DFT results

* Na + Si system (two neutral atoms in free space), b = 0 trajectory on the lowest electronic state found, as a function of relative translational energy: scalar-relativistic ωB97M-V (remark: not checked against measurements) turning-point distance for a collision energy of 1 eV 1.915 Å, turning-point distance for a collision energy of 3 eV 1.732 Å, turning-point distance for a collision energy of 10 eV 1.389 Å, turning-point distance for a collision energy of 30 eV 1.061 Å, turning-point distance for a collision energy of 100 eV 0.789 Å, turning-point distance for a collision energy of 300 eV 0.581 Å
* ZnO:S (wurtzite, 2.08% of anion sites substituted), variable-cell relaxation to zero stress, Zn$_{48}$O$_{47}$S supercell: LDA (remark: not checked against measurements) kt² 7.3 %
* amorphous form of AlF$_3$, ligand transfer F* + SiCl2(CH3)2 → Cl* + SiFCl(CH3)2, which hands Cl to a top Al atom (originally bonded to 5 F), 1.39 nm² surface cell: r2SCAN+rVV10 (remark: one site of one small amorphous model) Cl-Al distance of the newly formed bond in the product 2.08 Å
* HfRh3 in Pm-3m: r2SCAN (remark: not checked against measurements) squared intraband plasma frequency in energy units, ħ²ω_p² 37.9 eV²
* aqueous conversion of [Fe(NH3)(OH)(H2O)3]⁺ (trigonal bipyramidal, quintet) to [Fe(NH3)(OH)(H2O)2]⁺ (tetrahedral, quintet), mass-balanced with liquid-phase water: LC-ωPBE-D3(BJ)/SMD//B3LYP-D4 with no outer waters (remark: not checked against measurements) ΔG° at 25 °C 4.5 kJ/mol
* (0001) face of ruthenium with 25% of its hcp hollows filled by oxygen in a 2×2 superstructure, S atom (bonded to H and C, and to Ru of the surface; donating an H bond to O) of intact adsorbed BuSH, at a coverage of 0.99/nm²: r2SCAN on r2SCAN+rVV10 geometries ground-state Bader charge of S 0.00 e, Bader atomic charge q(S) in the core-hole final state, hole charge counted -0.13 e, increase in the adsorbate's Bader electron population with the core hole (an overestimate of the charge transfer) 0.62
* SiClF$_3$(ads) on the mixed Mo–Si termination of tetragonal MoSi$_2$(110): detailed balance with unit sticking on optB88-vdW//rev-vdW-DF2 (remark: the same calculation in rev-vdW-DF2 missed its lab check on binding energies) log10(k$_{des}$/s⁻¹) at 200 °C 10.9, log10(k$_{des}$/s⁻¹) at 300 °C 11.7, log10(k$_{des}$/s⁻¹) at 400 °C 12.2
* Al$_3$Ti in #139, (103)-oriented surface, outer planes as cut: Al/Al/Ti/Al at depths of 0.0/0.6/1.1/1.7 Å, axes: 3.8 × 3.8 × 8.6 Å: optB88-vdW//rev-vdW-DF2 (remark: not checked against measurements) work function φ 4.47 eV